formula & symmetry & theory & heat of formation [eV per atom] \\
\hline
Lu8Bi7TaO32 & C2, No. 5 & r2SCANh & -2.3 \\